Crystal  Space group  Functional  Energy difference ΔE (non-polar reference minus polar structure) [meV per atom]
wurtz-stannite Cu2HgSiSe4  -  r2SCAN meta-GGA  237
15R-SiC  R3m  r2SCAN meta-GGA  766
ordered Cd0.5Zn0.5Te  Cm  r2SCAN+rVV10  91.2
Sr2YAlTe5  Cmc21  r2SCAN+rVV10  154
wurtzite-stannite Cu2HgGeS4  Pmn21  r2SCAN meta-GGA  202
Ag2Mo3Te3O16  C2  r2SCAN meta-GGA  430
PdF4  Fdd2  r2SCAN meta-GGA  262
Ag2SnSe2S  Cmc21  r2SCAN+rVV10  86.3
SrGaGeH  P3m1  r2SCAN meta-GGA  78.4
laffittite (AgHgAsS3)  -  r2SCAN meta-GGA  131
Sr3As4  Fdd2  r2SCAN+rVV10  156
CaBiO3  R3  r2SCAN meta-GGA  76.4
wurtzite ZnTe  -  r2SCAN+rVV10  222
LiNbO2  R3m  r2SCAN meta-GGA  201
BaSr3Bi4O12  P1  r2SCAN meta-GGA  55.1
MgCdTe2  P3m1  r2SCAN+rVV10  119